Computed values

r2SCAN+D3(BJ)-ATM run on Y₂Ag₃ (I4/mmm), with the lattice vectors of Sc₂Ag₃ finished: density of states within about 0.2 eV of the Fermi energy = 0.571 states/eV per atom
BLYP run on Na₂HfF₆ (sodium hexafluorohafnate) (P6̄2m) finished: calculated min. direct gap = 7.308 eV
r2SCAN meta-GGA run on Ge₂Si (P3̄m1), (0001) in-plane biaxial strain of +0.75% finished: energy relative to the unstrained structure = 1.344 meV atom⁻¹, direction-averaged in-plane stress σip (positive for tension) = 1.508 GPa
HSE06 hybrid DFT run on Mn₇S₃Te₄ (Imm2) (remark: not the ground state) finished: max. atomic spin moment ms = 4.670 μ_B
DFT (PBEsol) run on Mn2Co3In (Cmmm) (remark: without LO-TO splitting) finished: ω_max(Γ) = 320 cm^-1
HSE06 hybrid DFT run on Al₂BAs₃ (I4̄m2), (001) in-plane biaxial strain of -1.5% finished: calculated min. direct gap = 1.716 eV
rVV10 run on MoCl₆ (P3̄1m), under an applied pressure of 2 GPa finished: calculated VBM–CBM gap = 0.8 eV
DFT (PBEsol) run on SrPdGa (P6̄m2) finished: incompressibility = 57 GPa
HSE06 hybrid DFT run on MgSeO4 (I-4) finished: volume = 19 Å³ per atom
r2SCAN+SOC run on HfPdCuSn₂ (I4̄m2) finished: density of states within about 0.2 eV of the Fermi energy = 0.358 states/eV per atom
DFT (PBEsol) run on Y2RuAl (P4/mmm) finished: single-crystal elastic constant C13 = 67.42 GPa, single-crystal elastic constant C33 = 100.3 GPa, single-crystal elastic constant C44 = 49.26 GPa, direction-averaged Drude plasma frequency = 4.535 eV, unscreened plasma energy in the basal plane = 4.370 eV, bare c-axis plasma frequency ωp,c = 4.849 eV
DFT (PBEsol) run on PtRhSi (F-43m) finished: electron-phonon resistivity at 300 K = 3 μΩ-cm
DFT (PBEsol) run on Na₂TlPS₄ (I4̄2m) finished: total (electronic + ionic) dielectric constant = 21
HSE06 hybrid DFT run on Zn6Ag2B (Fm-3m) (remark: doubtful) finished: density of states within about 0.2 eV of the Fermi energy = 0.319 states/eV per atom
DD-RSH-CAM run on Rb₃CuI₂ (Immm), (001) in-plane biaxial strain of +1.5% finished: calculated min. direct gap = 3.838 eV
DFT (PBEsol) run on Li₂Lu₂STe₃ (C2) (remark: without LO-TO splitting) finished: ω_max(Γ) = 322 cm^-1